amorphous Al2O3 film surface with an areal OH density of 7.2/nm², reaction OH* + tBuCOOH → O2CtBu* + H2O (tBuCOOH = pivalic acid), 1.11 nm² of surface per supercell
functional: rev-vdW-DF2//r2SCAN+rVV10
remark: r2SCAN+rVV10 missed its lab check on barriers; includes a surface proton's move; one patch of a glass that a learned potential made; the slab has a lower form
E_a from the adsorbed state: 0.40 eV